Calculated properties

With HSE06, we obtain for a (100)-oriented ThCr2Si2-type RbCo2Se2 surface (7.6 Å slab) (remark: doubtful) a work function of 3.70 eV.
Calculations on a (010)-oriented Ag5Cu surface [Amm2] (8.4 Å slab) with HSE06 yield a work function of 4.07 eV.
Calculations on a (100)-oriented LaNi9In2 surface [P4/mbm] (8.2 Å slab) with AM05 (remark: doubtful) yield a work function of 4.27 eV.
Calculations on the (100) surface of Ti2Ag3 [P4/nmm] (8.3 Å film) with PBEsol (remark: doubtful) yield a work function of 3.98 eV.
With HISS, we obtain for a (100) slab of CoPt2Ni (~9 Å slab cut parallel to {110} of the tetragonal parent structure, with Sn occupying the outermost Pt sites) (remark: doubtful) a work function of 4.64 eV.
Calculations on a (110)-oriented Ir2ZnAl surface [Fm-3m] (12.7 Å slab) with HSE06 yield a work function of 4.90 eV.
With r2SCAN+rVV10, we obtain for the (100) surface of Ca4Mg [I4/m] (9.6 Å film) a work function of 2.77 eV.
Calculations on the (110) surface of MnCo4 [I4/m] (11.6 Å film) with LDA yield a work function of 4.77 eV.